Simulation summary

According to PBEsol on r²SCAN geometries, W-site Ti in amorphous W4N (site average) (remark: not checked against measurements; a learned potential made the glass; sites were chosen for an easy hop of the host's atom) has a binding energy to a neighbouring W vacancy (positive if they attract) of 0.16 eV.
According to PBEsol on r²SCAN geometries, W-site Ge in amorphous W2N (site average) (remark: not checked against measurements; a learned potential made the glass; sites were chosen for an easy hop of the host's atom) has a binding energy to a neighbouring W vacancy (positive if they attract) of 0.27 eV.
At the RPBE on r²SCAN geometries level, W-site Hf in amorphous WN (site average) (remark: not checked against measurements; a learned potential made the glass; sites were chosen for an easy hop of the host's atom) shows a binding energy to a neighbouring W vacancy (positive if they attract) of -0.07 eV, a barrier to hop into a neighbouring W vacancy of 0.70 eV and an activation energy of the vacancy hop relative to W's own (barrier difference less binding) of -0.41 eV.
At the PBEsol on r²SCAN geometries level, W-site Ru in amorphous W64B20N16 (site average) (remark: not checked against measurements; a learned potential made the glass; sites were chosen for an easy hop of the host's atom) shows a binding energy to a neighbouring W vacancy (positive if they attract) of -0.16 eV, a barrier to hop into a neighbouring W vacancy of 0.62 eV and an activation energy of the vacancy hop relative to W's own (barrier difference less binding) of 0.04 eV.
According to r2SCAN, W-site In in amorphous WN (site average) (remark: not checked against measurements; a learned potential made the glass; only 1 site gave a value; sites were chosen for an easy hop of the host's atom) has a binding energy to a neighbouring W vacancy (positive if they attract) of 0.60 eV and an activation energy of the vacancy hop relative to W's own (barrier difference less binding) of -1.94 eV.
At the PBEsol on r²SCAN geometries level, W-site Al in amorphous W2C (site average) (remark: not checked against measurements; a learned potential made the glass; only 1 site gave a value; sites were chosen for an easy hop of the host's atom) shows a binding energy to a neighbouring W vacancy (positive if they attract) of -0.76 eV, a barrier to hop into a neighbouring W vacancy of 0.47 eV and an activation energy of the vacancy hop relative to W's own (barrier difference less binding) of 0.28 eV.
At the r2SCAN level, Mo on W's site in amorphous Ru46W28N26 (mean over sites) (remark: not checked against measurements; a learned potential made the glass; only 2 sites gave a value; sites were chosen for an easy hop of the host's atom) shows a binding energy to a neighbouring W vacancy (positive if they attract) of -0.05 eV, a barrier to hop into a neighbouring W vacancy of 1.09 eV and an activation energy of the vacancy hop relative to W's own (barrier difference less binding) of -0.16 eV.